Computed values

In-Sn-Bi compound InSn3Bi (space group P21/m, monoclinic) by r2SCAN+rVV10 => second-largest principal plasma energy ħω_p as a fraction of the largest 0.97, planar-surface α_s 19 %, daylight transmittance at a film thickness of 10 nm 12 %, plasmonic FOM (−Re ε/Im ε) at 1550 nm 0.60, R at 1550 nm 84 %, absolute reflectance anisotropy between polarizations at 1550 nm 4 points
strontium gallium tantalate (space group I4/m, tetragonal) by r2SCAN with independent particles and HSE06's gap, at 589 nm => double refraction at 589 nm (if that is longer than the direct-gap wavelength) 0.007, refractive index n at 589 nm (below the direct band gap) 2.03
calcium molybdenum oxide (Ca6MoO8) (space group Fm-3m, cubic) by r2SCAN => highest magnetic moment on any atom 1.06 μB, volume magnetization μ_0M 0.00 T
Na3LaO3 (space group Pm-3m) by MPB, on r2SCAN with the gap of HSE06 => lower wavelength bound of a waveguide's anomalous-dispersion regime 990 nm
Cu2GeTeS2 (space group Imm2) by r2SCAN => static relative permittivity 13.9
NdCoSi (space group P4/nmm) by r2SCAN (remark: 4f moments left out) => highest magnetic moment on any atom 0.87 μB, volume magnetization μ_0M 0.00 T, absolute DOS spin polarization at E_F 0.00 %, lowest energy among non-FM spin configurations, referenced to FM -10 meV per magnetic atom
potassium zinc phosphate (space group Pna21, orthorhombic) by TASK => calculated E_g 6.56 eV
cerium hafnium oxide (CeHf7O16) (space group P1, triclinic) by r2SCAN => max. principal κ_L (300 K, BTE, r2SCAN) 6.44 W/(m·K)